Mg2Zn2S3Te (space group No. 38) was studied in HSE06 hybrid DFT, where its calculated bandgap equals 2.00 eV.
MgHf4Zn (space group No. 123) was studied in HSEsol, where its atomic volume equals 20.8 Å³ per atom.
Within DFT-LDA, Cu5SbTe2 (space group No. 139) (remark: without LO-TO splitting) is found to have a top zone-centre optical mode of 206 cm^-1.
Within RPA@r2SCAN, AlTe (space group No. 225) is found to have an energy relative to the R3m phase of 249.6 meV per atom.